PBE run on Li2SrGa2 (space group I4/mmm) finished: formation energy = -0.30 eV per atom
PBEsol run on Ba3HfTi2O9 (space group Cmm2) finished: formation energy = -3.31 eV per atom
WC run on Pb2TiCrO6 (space group P4/mmm) finished: formation energy = -2.09 eV per atom
PBE run on TaVAsP (space group Imm2) finished: formation energy = -0.65 eV per atom
SevenNet-0 (machine-learned potential) run on RuCoAgAl (space group F-43m) finished: formation energy = 0.20 eV per atom
MACE-MPA-0 (machine-learned potential) run on Be3ZnO4 (space group Pm) finished: formation energy = -2.45 eV per atom
PW91 run on LaAlPAs (space group Pmm2) (remark: doubtful: it includes the strain energy of another functional's geometry) finished: formation energy = -0.74 eV per atom
PBEsol run on Hf2ZrTiO8 (space group Amm2) finished: formation energy = -3.36 eV per atom
r2SCAN run on PbSi3C2Ge2 (space group P3m1) (remark: doubtful: it includes the strain energy of another functional's geometry) finished: formation energy = 0.21 eV per atom
PET-MAD-S 1.6 (machine-learned potential) run on WMoPt2 (space group Pm) finished: formation energy = -0.20 eV per atom
PBE run on Sc2ZnO4 (space group R3m) finished: formation energy = -2.85 eV per atom
PBE run on MoCrC2S2 (space group P2/m) finished: formation energy = 0.50 eV per atom
PBE run on NbTaSi2 (space group Pmm2) (remark: doubtful: it includes the strain energy of another functional's geometry) finished: formation energy = -0.30 eV per atom
SevenNet-0 (machine-learned potential) run on HfTaCSi (space group R3m) finished: formation energy = -0.72 eV per atom
PBE+D3 run on Cu3SbP2Cl2 (space group Fmm2) finished: formation energy = -0.11 eV per atom
PBE+U run on Gd2Rh15Ga2C3 (space group R-3m) finished: formation energy = -0.15 eV per atom